V2NiAu [P4/mmm] / r²SCAN / permittivity at 633 nm (ε1) 3.4 / permittivity at 633 nm (ε2) 26
rhombohedral Sc$_8$As$_3$SeS$_4$ [R-3m, #166] / r²SCAN / permittivity at 633 nm (ε1) 3.0 / permittivity at 633 nm (ε2) 4.2
rhombohedral Sc$_8$PSe$_4$S$_3$ [R-3m, #166] / r²SCAN / permittivity at 633 nm (ε1) -3.8 / permittivity at 633 nm (ε2) 5.5
Mg8PdCu2 [Immm] / r²SCAN / permittivity at 633 nm (ε1) -8.1 / permittivity at 633 nm (ε2) 23
Ni8BAs2 [C2/m] / r²SCAN / permittivity at 633 nm (ε1) -1.7 / permittivity at 633 nm (ε2) 19
Mg5Au3Zn [P63/mcm] / r²SCAN / permittivity at 633 nm (ε1) -25 / permittivity at 633 nm (ε2) 14
monoclinic AuGeSe$_3$ [C2/m, #12] / r²SCAN+rVV10 / permittivity at 633 nm (ε1) 7.0 / permittivity at 633 nm (ε2) 11
monoclinic Pd$_4$Pt$_2$In [C2/m, #12] / r²SCAN / permittivity at 633 nm (ε1) -15 / permittivity at 633 nm (ε2) 20
tetragonal Mn$_2$NiRhN [P4/mmm, #123] / r²SCAN / permittivity at 633 nm (ε1) 1.6 / permittivity at 633 nm (ε2) 22
hexagonal Ni$_2$InSi [P6$_3$/mmc, #194] / r²SCAN / permittivity at 633 nm (ε1) -3.2 / permittivity at 633 nm (ε2) 21
hexagonal Gd$_2$CI [P6$_3$/mmc, #194] / r²SCAN / permittivity at 633 nm (ε1) 6.1 / permittivity at 633 nm (ε2) 4.5
tetragonal Y$_4$CoB$_{14}$ [P4/mnc, #128] / r²SCAN / permittivity at 633 nm (ε1) 1.5 / permittivity at 633 nm (ε2) 13
orthorhombic Ba$_6$Zn$_5$In [Cmmm, #65] / r²SCAN / permittivity at 633 nm (ε1) -5.4 / permittivity at 633 nm (ε2) 14
orthorhombic Mg$_4$Ag$_5$ [Immm, #71] / r²SCAN / permittivity at 633 nm (ε1) -13 / permittivity at 633 nm (ε2) 9.9
Ti2Cu2Zn [I4/mmm] / r²SCAN / permittivity at 633 nm (ε1) -7.4 / permittivity at 633 nm (ε2) 28
orthorhombic Zr$_2$MoGe$_6$ [C222, #21] / r²SCAN / permittivity at 633 nm (ε1) 13 / permittivity at 633 nm (ε2) 29
tetragonal V$_3$Mn$_2$Ru [P4/mmm, #123] / r²SCAN / permittivity at 633 nm (ε1) 4.2 / permittivity at 633 nm (ε2) 25
orthorhombic YNi [Cmcm, #63] / r²SCAN / permittivity at 633 nm (ε1) -6.3 / permittivity at 633 nm (ε2) 20
orthorhombic LaAgAu [Pmma, #51] / r²SCAN / permittivity at 633 nm (ε1) -7.4 / permittivity at 633 nm (ε2) 8.2
rhombohedral Fe$_2$CuAl$_2$ [R-3m, #166] / r²SCAN / permittivity at 633 nm (ε1) 2.4 / permittivity at 633 nm (ε2) 21
tetragonal HfRh$_2$Si$_2$ [I4/mmm, #139] / r²SCAN / permittivity at 633 nm (ε1) -2.3 / permittivity at 633 nm (ε2) 18
tetragonal BaIrGeBi [P4/nmm, #129] / r²SCAN+rVV10 / permittivity at 633 nm (ε1) -4.5 / permittivity at 633 nm (ε2) 12
cubic Sr$_3$GeN [Pm-3m, #221] / r²SCAN+rVV10 / permittivity at 633 nm (ε1) 4.3 / permittivity at 633 nm (ε2) 1.4
orthorhombic Nb$_6$VAu [Cmmm, #65] / r²SCAN / permittivity at 633 nm (ε1) -11 / permittivity at 633 nm (ε2) 26